RPBE on r2SCAN geometries gives one impact of a neutral 50 eV Ar atom on amorphous SiO2 with 2.1 OSiMe3/nm² and 2.1 OH/nm² (normal incidence, aimed 0.1 Å from the highest Si atom, on a line passing 1.55 Å from an H 1.8 Å above the top and 1.67 Å from an H 1.9 Å above the top, slab at 0 K) (remark: not checked against measurements; a longer run might end differently; one trajectory, not a mean; a learned potential made the glass) a net energy change of the relaxed slab plus any departed species at rest, relative to the pristine slab and the free projectile of 4.16 eV.
rev-vdW-DF2 predicts that the band of the antisymmetric Hf-O stretch of OH bonded to two Hf (mixed with the antisymmetric Hf-O stretch of O bonded to two Hf and Mo; 2 modes per cell) at the reacting site before the step O-H* + O-MoO2Cl* → (O)2MoO2* + HCl (earlier: MoO2Cl2 binds at O-H and loses Cl as HCl) on hydroxylated monoclinic HfO2(001) slab carrying 7.6 bridging OH groups per square nanometer (simulation cell of 1.1 nm²) (remark: such values missed their lab check in r2SCAN+rVV10; less sure, as it couples to atoms that were held) has an intensity-weighted harmonic frequency ΣI_iω_i/ΣI_i of 524 cm-1.